At the r²SCAN+rVV10 level, one Mo atom on a free-standing h-BN sheet, one layer thick, with a 21.8° grain boundary built from 5-7 dislocation cores with N-N bonds (where the adatom comes to rest after approaching the upper face) (remark: this method missed its lab check) shows a height above the mid-plane of the sheet of 3.08 angstrom.

According to rev-vdW-DF2, Zn single atom + V_S(top) in free-standing 1H-TaS2 monolayer (adsorbed from below) (remark: the same calculation in r2SCAN+rVV10 missed its lab check) has a height above the mid-plane of the sheet of -3.61 angstrom.

At the r²SCAN+rVV10 level, Nb single atom + V_S(top) in free-standing 1H-WS2 monolayer (adsorbed from below) (remark: this method missed its lab check) shows a height above the mid-plane of the sheet of -3.01 angstrom.

According to r²SCAN+rVV10, Ta single atom + V_S(top) in free-standing 1H-MoS2 monolayer (adsorbed from below) (remark: this method missed its lab check) has a height above the mid-plane of the sheet of -1.70 angstrom.

According to r²SCAN+rVV10, Ru single atom + V_Se(top) in free-standing 1H-MoSe2 monolayer (where the adatom comes to rest after approaching the upper face) (remark: this method missed its lab check) has a height above the mid-plane of the sheet of 1.86 angstrom.

At the r²SCAN+rVV10 level, one Ru atom on a substrate-free 1T-PtS2 single layer with an isolated S vacancy in the upper atomic plane of S (where the adatom comes to rest after approaching the upper face) (remark: this method missed its lab check) shows a height above the mid-plane of the sheet of 1.40 angstrom.

According to r²SCAN+rVV10, one Ru atom on free-standing monolayer 1H-WSe2 with one W vacancy (at its deepest site) has a height above the mid-plane of the sheet of 0.00 angstrom, a Bader charge of Ru of 0.34 e, a μ_Ru (Hirshfeld) of 0.00 μB, a spin moment of the whole cell (N↑ − N↓) of 0 μB, a r_min(Ru–Se) of 2.42 angstrom and a r_min(Ru–W) of 3.06 angstrom.

At the r²SCAN+rVV10 level, one Ru atom on a substrate-free 1T-HfSe2 single layer with an isolated Se vacancy in the upper atomic plane of Se (at the transition state for crossing the sheet) shows a height above the mid-plane of the sheet of 0.07 angstrom, a Bader charge of Ru of -0.56 e, a μ_Ru (Hirshfeld) of 0.00 μB, a spin moment of the whole cell (N↑ − N↓) of 0 μB, a r_min(Ru–Hf) of 2.49 angstrom and a r_min(Ru–Se) of 2.59 angstrom.